Calculations on the aqueous cleavage of the Si-O bond of Si(OH)3-OSiH3 (a cluster model of SiO2) by water (helped by acetic acid) (3 further explicit waters, etchant at 1 mol/L, associative path) with LC-ωPBE-D3(BJ)/SMD//B3LYP-D4 (remark: this method missed its lab check) yield a Gibbs energy of the fourth transition state relative to the separated reactants (Si-O breaks, 25 °C) of 77.9 kJ/mol and a Gibbs energy of the product complex relative to the separated reactants (25 °C) of 28.7 kJ/mol.
With ωB97M-V/SMD//B3LYP-D4, we obtain for the Si–N bond-breaking reaction of Si(NH2)3-N(SiH3)2 (a cluster representing silicon nitride) with HF and H3PO4 in water (associative route in 1 M pre-associated etchant with 3 extra explicit solvent waters) (remark: this method missed its lab check) a Gibbs energy of the fourth transition state relative to the separated reactants (H transfer, 25 °C) of -79.7 kJ/mol, a Gibbs energy of the fourth intermediate relative to the separated reactants (adduct, 25 °C) of -83.7 kJ/mol, a Gibbs energy of the fifth transition state relative to the separated reactants (Si-N breaks, 25 °C) of -66.9 kJ/mol and a Gibbs energy of the product complex relative to the separated reactants (25 °C) of -125.9 kJ/mol.
With ωB97M-V/C-PCM//B3LYP-D4, we obtain for the aqueous cleavage of the Si-O bond of Si(NH2)3-OSiH3 (a cluster model of silicon oxynitride) by water (3 further explicit waters, in pure water, associative path) (remark: this method missed its lab check) a Gibbs energy of the fourth transition state relative to the separated reactants (Si-O forms, 25 °C) of 58.2 kJ/mol, a Gibbs energy of the fourth intermediate relative to the separated reactants (adduct, 25 °C) of -3.2 kJ/mol, a Gibbs energy of the fifth transition state relative to the separated reactants (Si-O breaks, 25 °C) of 45.8 kJ/mol and a Gibbs energy of the product complex relative to the separated reactants (25 °C) of -4.4 kJ/mol.
With ωB97M-V/SMD//B3LYP-D4, we obtain for hydrolysis of the Si–N bond in the silicon nitride cluster model Si(NH2)2F-N(SiH3)2 by water in aqueous solution (associative route in pure H₂O, 3 explicit waters in addition to the reactants) (remark: this method missed its lab check) a Gibbs energy of the fourth transition state relative to the separated reactants (Si-O forms and H transfer, 25 °C) of 37.6 kJ/mol, a Gibbs energy of the fourth intermediate relative to the separated reactants (adduct, 25 °C) of -45.6 kJ/mol, a Gibbs energy of the fifth intermediate relative to the separated reactants (adduct, 25 °C) of 21.5 kJ/mol, a Gibbs energy of the sixth transition state relative to the separated reactants (H transfer, 25 °C) of 27.3 kJ/mol, a Gibbs energy of the sixth intermediate relative to the separated reactants (adduct, 25 °C) of 18.0 kJ/mol and a Gibbs energy of the product complex relative to the separated reactants (25 °C) of -46.3 kJ/mol.
Calculations on the aqueous cleavage of the Si-O bond of Si(OH)F2-OSiH3 (a cluster model of SiO2) by acid hydrolysis with H3O⁺ (3 further explicit waters, etchant at 1 mol/L, associative path) with DLPNO-CCSD(T)/CBS//B3LYP-D4 plus ωB97M-V/SMD solvation (remark: this method missed its lab check; probably too high, as the hydronium must stay beside the bond) yield a Gibbs energy of the fourth transition state relative to the separated reactants (Si-O breaks and H transfer, 25 °C) of 79.3 kJ/mol and a Gibbs energy of the product complex relative to the separated reactants (25 °C) of 56.2 kJ/mol.
Calculations on the cleavage of the Si–Si bond in the Si cluster model SiH2(OH)-Si(OH)3 by aqueous HF2⁻ (3 extra explicit H2O, [etchant] = 1 M, associative pathway) with PBE0-D3(BJ)/SMD//B3LYP-D4 (remark: this method missed its lab check; in ωB97M-V/SMD it lies below a neighboring minimum, so is no barrier from that side) yield a Gibbs energy of the fourth transition state relative to the separated reactants (H transfer, 25 °C) of 70.0 kJ/mol.
Calculations on the bond-breaking attack of water aided by ethylenediamine on the Si–Si bond of the Si model cluster Si(SiH3)F2-SiH3 in aqueous solution (3 extra explicit H2O, [etchant] = 1 M, associative pathway) with LC-ωPBE-D3(BJ)/SMD//B3LYP-D4 (remark: this method missed its lab check) yield a Gibbs energy of the fourth transition state relative to the separated reactants (H transfer, 25 °C) of -1.8 kJ/mol and a Gibbs energy of the product complex relative to the separated reactants (25 °C) of -137.9 kJ/mol.
With LC-ωPBE-D3(BJ)/SMD//B3LYP-D4, we obtain for the aqueous oxidation of the Si-H bond of Si(NH2)3-H (a cluster model of hydrogen-rich nitride or polysilazane) by H2O2 (3 extra explicit H2O, [etchant] = 1 M, multistep oxidation pathway) (remark: this method missed its lab check; in ωB97M-V/SMD it lies below a neighboring minimum, so is no barrier from that side) a Gibbs energy of the fourth transition state relative to the separated reactants (2 H transfers, 25 °C) of 38.1 kJ/mol.